First-principles data

- Ru(0001), with a quarter layer of O in hcp hollows (2×2), Si atom (bonded to O and 3 C) of intact adsorbed SiMe3(OH), coverage 0.99 per nm²: r²SCAN+rVV10 bond length d(Si-O) 1.70 angstrom, smallest bonded Si–C distance 1.85 angstrom, length of the longest silicon–carbon bond 1.86 angstrom, height h above the top non-H atom of the adsorbate-free slab 2.5 angstrom
- α-cristobalite SiO2(101) with 2.4 OSiMe3 and 2.4 OH per nm², surface Si atom (bonded to O and 2 C, and to C of the adsorbate; 1.3 Å below the adsorbate-free surface's top heavy atom) beside reacted C2H2 (turned into C3H5 (with CH3 from the slab, on Si)), coverage 0.61 per nm²: r²SCAN+rVV10 (remark: one of several forms of this termination; other products may be lower) bond length d(Si-O) 1.67 angstrom, smallest bonded Si–C distance 1.86 angstrom, length of the longest silicon–carbon bond 1.87 angstrom, surface–adsorbate Si–C bond length 1.86 angstrom
- amorphous InGaZnO<sub>4</sub> with 6.9 OH groups/nm², Si atom (in Cl2HOSi; bonded to O and 2 Cl, and to O of the surface) of the adsorbed product of the step O-SiCl3* + H2O → O-SiCl2(OH)* + HCl (earlier: SiCl4 binds at O-H and loses Cl as HCl), surface concentration Γ = 0.86 nm⁻²: r²SCAN+rVV10 (remark: one small patch, and a learned potential made the glass; the surface is metastable, as it has a lower form; the product may have lower forms) bond length d(Si-O) 1.60 angstrom, smallest bonded Si–Cl distance 2.04 angstrom, length of the longest silicon–chlorine bond 2.09 angstrom, bond length between adsorbate Si and surface O 1.59 angstrom, height h above the top non-H atom of the adsorbate-free slab 0.6 angstrom